DFT results

Bi2InNbO7 (Imma) was studied in r2SCAN, where its shortest Nb–O distance equals 1.96 Å, its shortest In–O distance equals 2.15 Å and its shortest Bi–O distance equals 2.27 Å.

Within r2SCAN, tetragonal Ca6AgIn (I4/mmm) is found to have an average QTAIM charge of Ca of 0.69 e, an average QTAIM charge of Ag of -1.85 e and an average QTAIM charge of In of -2.27 e.

Within r2SCAN, Nb3Ru (Fm-3m) is found to have a free-carrier plasma frequency of 5.93 eV, an RMS Fermi velocity of 6.43 ×10⁵ m/s and a ρλ of 9.69 ×10⁻¹⁶ Ω m².

C12H10N4O6 (C2/c) was studied in r²SCAN+rVV10, where its mean C Bader volume equals 9.3 Å^3, its mean H Bader volume equals 5.8 Å^3, its mean O Bader volume equals 16.0 Å^3 and its mean N Bader volume equals 7.9 Å^3.